Computed values

## Gd2MoO6 [C2/c], gap: HSE06, wavelength: 589, thickness: 500
r2SCAN+U with independent particles and HSE06's gap results
polarization anisotropy of the absorption onset: 0.08 eV
abs. coeff. (589 nm): 0.00 per μm
maximum theoretical power conversion efficiency (PCE) of a solar absorber layer 500 nm thick: 0.3 %
ion-clamped dielectric constant within the independent-particle approximation (IPA): 4.66
constringence: 24.5

## K₂SnP₂ [Ibam, #72], gap: HSE06, wavelength: 589, thickness: 500
r2SCAN+rVV10 with independent particles and HSE06's gap results
polarization anisotropy of the absorption onset: 0.14 eV
abs. coeff. (589 nm): 0.00 per μm
maximum theoretical power conversion efficiency (PCE) of a solar absorber layer 500 nm thick: 11.3 %
ion-clamped dielectric constant within the independent-particle approximation (IPA): 5.80

## CdZnTe₂ [I-42d, #122], gap: HSE06, wavelength: 589, thickness: 500
r2SCAN with independent particles and HSE06's gap results
polarization anisotropy of the absorption onset: 0.01 eV
abs. coeff. (589 nm): 3.33 per μm
maximum theoretical power conversion efficiency (PCE) of a solar absorber layer 500 nm thick: 25.3 %
ion-clamped dielectric constant within the independent-particle approximation (IPA): 7.33

## BaAl2Se4 [Cccm], gap: HSE06, wavelength: 589, thickness: 500
r2SCAN with independent particles and HSE06's gap results
polarization anisotropy of the absorption onset: 0.14 eV
abs. coeff. (589 nm): 0.00 per μm
maximum theoretical power conversion efficiency (PCE) of a solar absorber layer 500 nm thick: 0.0 %
ion-clamped dielectric constant within the independent-particle approximation (IPA): 4.81
constringence: 19.4

## MgFe₂Ti₂Sn(PO₄)₆ [R3, #146], gap: HSE06, wavelength: 589, thickness: 500
r2SCAN+U with independent particles and HSE06's gap results
polarization anisotropy of the absorption onset: 0.05 eV
abs. coeff. (589 nm): 0.00 per μm
maximum theoretical power conversion efficiency (PCE) of a solar absorber layer 500 nm thick: 7.8 %
ion-clamped dielectric constant within the independent-particle approximation (IPA): 3.47

## CuIn₅Te₈ [C2, #5], gap: HSE06, wavelength: 589, thickness: 500
r2SCAN with independent particles and HSE06's gap results
polarization anisotropy of the absorption onset: 0.57 eV
abs. coeff. (589 nm): 15.83 per μm
maximum theoretical power conversion efficiency (PCE) of a solar absorber layer 500 nm thick: 23.2 %
ion-clamped dielectric constant within the independent-particle approximation (IPA): 9.40

## Cu₂Al₂Se₃S [C2, #5], gap: own, wavelength: 589, thickness: 500
r2SCAN with independent particles and B3LYP's gap results
polarization anisotropy of the absorption onset: 0.21 eV
abs. coeff. (589 nm): 0.00 per μm
maximum theoretical power conversion efficiency (PCE) of a solar absorber layer 500 nm thick: 7.7 %
ion-clamped dielectric constant within the independent-particle approximation (IPA): 5.74

## Na₂ZnNb(PO₄)₃ [Cc, #9], gap: HSE06, wavelength: 589, thickness: 500
r2SCAN with independent particles and HSE06's gap results
polarization anisotropy of the absorption onset: 0.12 eV
abs. coeff. (589 nm): 0.00 per μm
maximum theoretical power conversion efficiency (PCE) of a solar absorber layer 500 nm thick: 0.0 %
ion-clamped dielectric constant within the independent-particle approximation (IPA): 2.99
constringence: 26.6